Simulation summary

crystal, system, theory, remark, result
reaction Ru(C6H6)(tmm)* → Ru(C6H6)* + tmm* on Ru(0001), tmm: trimethylenemethane, rev-vdW-DF2, "this method missed its lab check; the path may rise further; only an estimate, as no saddle converged", activation barrier from the adsorbed reactant 1.82 eV; energy of the transition state relative to the gas-phase reactant 0.08 eV
splitting of CHNH* into CH* + NH* on the mixed aluminum/iridium-terminated IrAl(110) surface, -, optB88-vdW//rev-vdW-DF2, the same calculation in rev-vdW-DF2 missed its lab check, activation barrier from the adsorbed reactant 1.28 eV
reaction Ti(N(CH3)2)2(NH2)Cl2* → Ti(N(CH3)2)2(NH)Cl2* + H* on N/Ti-terminated TiN(100), -, r2SCAN+rVV10//rev-vdW-DF2, the same calculation in rev-vdW-DF2 missed its lab check, activation barrier from the adsorbed reactant 1.19 eV
decomposition of adsorbed IrO(CH2CHCHCH2) to adsorbed IrO and adsorbed CH2CHCHCH2 on the Ir(211) surface, -, RPBE//rev-vdW-DF2, "the barrier may be far too high, as the path may not begin at the reactant's lowest pose", activation barrier from the adsorbed reactant 0.49 eV
reaction AlH2(iPr-amd)* → AlH(iPr-amd)* + H* on Cu(111), "iPr-amd: N,N'-diisopropylacetamidinate", optB88-vdW//rev-vdW-DF2, the same calculation in rev-vdW-DF2 missed its lab check, activation barrier from the adsorbed reactant 0.03 eV; energy of the transition state relative to the gas-phase reactant -1.77 eV
reaction MoO2(acac)2* → MoO2(acac)* + acac* on Mo(321), acac: acetylacetonate, r2SCAN+rVV10//rev-vdW-DF2, "the same calculation in rev-vdW-DF2 missed its lab check; the barrier may be far too high, as the path may not begin at the reactant's lowest pose; the saddle is mainly another motion than the bond's breaking", activation barrier from the adsorbed reactant 1.45 eV; energy of the transition state relative to the gas-phase reactant -6.18 eV
the reaction Al(CH3)F* → AlF* + CH3* on Al/Ni-terminated NiAl(110), -, optB88-vdW//rev-vdW-DF2, the same calculation in rev-vdW-DF2 missed its lab check, activation barrier from the adsorbed reactant 0.95 eV
the reaction Rh(acac)(CO)2* → Rh(CH3C(O)CHC(CH2)O)(CO)2* + H* on Rh(111) precovered with 10.2 O per nm², "1.57 nm² cell, acac: acetylacetonate", optB88-vdW//rev-vdW-DF2, the same calculation in rev-vdW-DF2 missed its lab check on clean surfaces' barriers, activation barrier from the adsorbed reactant 1.61 eV; energy of the transition state relative to the gas-phase reactant 0.21 eV